We ran RPBE ΔSCF on r2SCAN+rVV10 geometries on a Mo atom (in ClMoO2; bonded to 2 O and Cl, and to N and Ta of the surface) of the adsorbed product of the step MoO2Cl2 → MoO2Cl* + Cl* on clean cubic TaN(100) in a distorted geometry (θ = 0.65 nm⁻²) (remark: not checked against measurements; the thin slab distorts; the surface is metastable, as it has a lower form; the program warned about the relaxation's electronic state; the slab is probably too thin, so it may be 0.4 eV off; the product may have lower forms; less sure for a transition metal in a compound) and found that its vacuum-referenced Mo 3d5/2 binding-energy shift (work function of the adsorbate-free surface added) vs. gas-phase MoO<sub>2</sub>Cl<sub>2</sub> (Mo bonded to 2 O and 2 Cl) is -7.48 eV. When a Mo atom (bonded to 6 C) of intact adsorbed Mo(CO)6 on clean monoclinic HfO<sub>2</sub>(001) surface (θ = 0.95 nm⁻²) is calculated with r2SCAN ΔSCF on r2SCAN+rVV10 geometries (remark: not checked against measurements; the surface is metastable, as it has a lower form; a bond of the surface opens; less sure for a transition metal in a compound), the core-level Mo 3d5/2 binding-energy shift relative to Mo bonded to 6 C in gaseous hexacarbonylmolybdenum is -1.48 eV, the initial-state part of the Mo 3d5/2 shift (relative to Mo bonded to 6 C in gaseous hexacarbonylmolybdenum) is -0.43 eV and the final-state (screening) part of the Mo 3d5/2 shift (relative to Mo bonded to 6 C in gaseous hexacarbonylmolybdenum) is -1.05 eV. When a Mo atom (bonded to 2 O and 2 Cl, and to 2 O of the surface) of intact adsorbed MoO2Cl2 on AlN(10-10), with one OH on each top Al and one H on each top N (coverage 1.08 per nm²) is calculated with r2SCAN ΔSCF on r2SCAN+rVV10 geometries (remark: not checked against measurements; the surface is metastable, as it has a lower form; less sure, as electrons probably drifted into a level that the hole pulls down; less sure for a transition metal in a compound), the Mo 3d5/2 CLS (reference: Mo bonded to 2 O and 2 Cl in MoO<sub>2</sub>Cl<sub>2</sub> gas) is -2.25 eV and the electronic relaxation component of the Mo 3d5/2 core-electron binding energy (CEBE) shift from Mo coordinated by 2 O and 2 Cl in gas-phase MoO<sub>2</sub>Cl<sub>2</sub> is -1.21 eV. We ran r2SCAN ΔSCF on r2SCAN+rVV10 geometries on a Mo atom (in ClMoO2; bonded to 2 O and Cl, and to As of the surface) of the adsorbed product of the step MoO2Cl2 → MoO2Cl* + Cl* on bare InAs(110) (coverage 0.64 per nm²) (remark: not checked against measurements; the product may have lower forms; less sure, as electrons probably drifted into a level that the hole pulls down; less sure for a transition metal in a compound) and found that its Mo 3d5/2 CLS (reference: Mo bonded to 2 O and 2 Cl in MoO<sub>2</sub>Cl<sub>2</sub> gas) is -3.99 eV and its electronic relaxation component of the Mo 3d5/2 core-electron binding energy (CEBE) shift from Mo coordinated by 2 O and 2 Cl in gas-phase MoO<sub>2</sub>Cl<sub>2</sub> is -3.46 eV.